- rock-salt MgO with 1 Ge for Mg and 1 Mg vacancy in 16 formula units, lowest arrangement found, stress-free, space group I4/mmm: r2SCAN+rVV10 (remark: not checked against measurements) effective coordination number (ECoN) of Ge 5.9, maximum Ge displacement from the ideal position 0.00 Å, maximum O displacement from the ideal position 0.23 Å
- bulk crystalline aluminum acetylacetonate [Al(acac)3], molecular solid, P21/c, 12 f.u. per primitive cell: r2SCAN+rVV10//rev-vdW-DF2 (remark: the same calculation in rev-vdW-DF2 missed its lab check on differences between like compounds) magnitude of the static lattice energy (vibrations neglected) 148.2 kJ mol⁻¹, enthalpy of sublimation at 298 K, estimated as the static sublimation energy minus 2RT 143.2 kJ mol⁻¹
- zinc blende AsGa, complex formed by a tellurium-on-arsenic substitution and a vacancy on the gallium sublattice, charge -1, spin 1/2, about Cs symmetry, nucleus: Ga with 4 As at 2.45 to 2.47 Å, 2.45 Å from the atom with the most spin: r2SCAN on HSE06 geometries (remark: sensitive to the k-mesh; the isotropic part lacks core polarization; in a test radical the isotropic part was over 25% off the all-electron value) Fermi contact term for ⁶⁹Ga -35.1 MHz, dipolar hyperfine coupling T(⁶⁹Ga) (A∥ = A_iso + 2T) 2.26 MHz
- c-In2O3, ruthenium-on-indium substitution, on In bonded to 6 O at 2.18 Å on average, magnetization 3 μB per cell at charge +2 and 2 μB per cell at charge +1: DFT-HSE06 generalised configuration coordinate offset ΔQ between the +2 and +1 charge states 1.49 amu^½ Å, largest atom displacement on changing charge state, +2/+1 0.10 Å
- amorphous In-Ga mixed oxide with a molar In-to-Ga ratio of 1:5, Ga atom (with a share of the trapped electrons; neighbours O at 1.79, 1.91 and 2.03 Å; nearest metal Ga at 2.43 Å; 1.8 Å from the defect) at an O vacancy (charge 0; the missing O was bonded to 1 In and 2 Ga; nearest metals Ga at 1.3 Å, Ga at 1.8 Å, In at 2.4 Å, Ga at 3.3 Å and Ga at 3.6 Å): LAK ΔSCF on r2SCAN geometries (remark: not checked against measurements; a learned potential made the glass) Ga 2p core-level binding energy shift relative to the Ga average in the defect-free film -1.09 eV
- Pd2Si (P-62m), iridium-on-palladium substitution, most favorable crystallographically distinct site, rich conditions limited only by the pure elements or spontaneous vacancies, no other intermetallics or compounds included: DFT-r2SCAN (remark: not checked against measurements) Ir impurity formation energy in the Pd-rich limit, referenced to bulk Ir 0.20 eV, Ir impurity formation energy in the Si-rich limit, referenced to bulk Ir -0.84 eV
- hydroxylated α-Al2O3(0001) (15.3 bridging OH/nm²), band of the torsion of OH bonded to Hf (one mode per cell) at the reacting site before the step O-H* + O-Hf(OH)3* → (O)2Hf(OH)2* + H2O (earlier: HfCl4 binds at O-H and loses Cl as HCl, then H2O replaces the grafted group's Cl with OH, releasing HCl (three times)), 1.4 nm² supercell: DFT-PBEsol (remark: not checked against measurements; less sure, as it couples to atoms that were held) IIR per cell (E ⊥ surface) 26 km/mol
- reaction HfI4(g) + 2 SiH3N(CH3)2(g) → HfSi2(s) + 2 CH3NCH2(g) + 4 H2(g) + 4 I(g): optB88-vdW//rev-vdW-DF2 (remark: this method missed its lab check, putting depositions too far uphill) ΔE_elec of reaction 10.68 eV, ΔG_rxn (200 °C, each gas at 1 bar) 6.54 eV, ΔG_rxn (300 °C, each gas at 1 bar) 5.78 eV, ΔG_rxn (400 °C, each gas at 1 bar) 5.00 eV
- decomposition of adsorbed CH3C(O)2CHCO to adsorbed CH3C(CH)(O)O and adsorbed CO on the Ir(100) surface: optB88-vdW//rev-vdW-DF2 (remark: not checked against measurements) reaction energy relative to isolated adsorbed species, without coadsorbate interactions -0.59 eV
- amorphous HfO2 with 6.7 F per nm², surface F atom (bonded to Hf; accepting an H bond from O; 1.6 Å below the adsorbate-free surface's top heavy atom) beside intact adsorbed MeOH, coverage 0.84 per nm²: HSE06 ΔSCF on r2SCAN+rVV10 geometries (remark: its lab check passed, but had no case like this; one small patch, and a learned potential made the glass; the surface is metastable, as it has a lower form; a bond of the surface opens) F 1s BE (vs. E_vac of the adsorbate-free surface, one-point calibration to experiment) 690.84 eV
- α-cristobalite SiO2(101) with 4.9 single silanols per nm², reaction O-W(NtBu)2(NMe2)* + NH3 → O-W(NtBu)2(NH2)* + HNMe2 (co-reactant's ligand exchange; following O-H* + W(NtBu)2(NMe2)2 → O-W(NtBu)2(NMe2)* + HNMe2; the grafted W is bonded to one O of the surface), 1.63 nm² cell: RPBE//r2SCAN+rVV10 (remark: r2SCAN+rVV10 missed its lab check on barriers; a higher saddle may lie on the way) forward barrier from the adsorbed state 1.35 eV, energy of the transition state with respect to the infinitely separated reactants 1.00 eV, reverse-direction barrier height, max rise from a minimum to a saddle 0.09 eV, overall barrier height including desorption, max(Ej − Ei) over all states i and later states j 1.35 eV
- near-interface C_O in an a-HfO2/a-In2O3 stack, 2.3 Å from interface 1 on the amorphous In2O3 side: DFT-HSE06 (remark: one site in one model; one charge is only metastable; the glass itself may hold the carrier; includes a wider rearrangement of the stack; a lower state of another sort isn't counted; an unsure charge correction; this method missed its lab check) (+6/+4) charge transition level above the VBM of amorphous In2O3 2.71 eV
- Ru(dmpd)2 adsorbed on Ru(0001) precovered with 5.0 O per nm², 1.59 nm² cell, dmpd: 2,4-dimethylpentadienyl: optB88-vdW//rev-vdW-DF2 (remark: the same calculation in rev-vdW-DF2 missed its lab check on clean surfaces) adsorbate binding energy (negative = attractive) -1.28 eV, coverage-induced change in adsorption energy from the clean surface (positive if weaker) 0.13 eV
- alpha-GaN, complex formed by an iron-on-gallium substitution and a scandium-on-gallium substitution, charge +1, spin 2, about C1 symmetry, nucleus: Ga with 4 N at 1.93 to 2.00 Å, 3.18 Å from the atom with the most spin: DD-PBE0 on HSE06 geometries e²qQ/h for ⁶⁹Ga 19.6 MHz, ∫(ρ↑ − ρ↓) dV over the atom's Voronoi cell 0.012 electrons
- SiH4(ads) → SiH3(ads) + H(ads) on NbSi2(10-12) (Si termination, Nb precoverage 16.9 nm⁻²), 1.53 nm² surface supercell: optB88-vdW//rev-vdW-DF2 (remark: the same calculation in rev-vdW-DF2 missed its lab check on clean surfaces' barriers; the surface itself rearranges; counts from the reactant's rearranged layer; the layer is metastable) TS energy vs. gas-phase reactant -2.18 eV
- initially clean Nb(110) after adsorption of 26.1 H atoms per nm², reaction H(g) → H(surface), surface unit cell of 0.92 nm²: RPBE//r2SCAN+rVV10 (remark: r2SCAN+rVV10 missed its lab check) mean energy of reaction for building up this coverage from zero -2.83 eV